Computed values

Ag₂TcSc₂Li (P4/mmm)
functional: GGA-PBEsol
volume: 16.9 Å³ per atom

PtCuBi (F-43m)
functional: r2SCAN+rVV10
volume: 20.3 Å³ per atom

TlAsTe₂ (P2/c)
functional: r²SCAN
volume: 32.0 Å³ per atom

LuPt2Au (I4/mmm)
functional: r²SCAN
volume: 17.5 Å³ per atom

CsV3O6(SeO3)(TeO3) (P63)
functional: r²SCAN
volume: 14.3 Å³ per atom

Ba₄Sb₄I₃ (I4/mmm)
functional: optB86b-vdW
volume: 37.6 Å³ per atom

Rh₅RuSc₂C (I4mm)
functional: r2SCAN+rVV10
volume: 13.8 Å³ per atom

CrSeBr (P4₂/mmc)
functional: r2SCAN+rVV10
volume: 22.9 Å³ per atom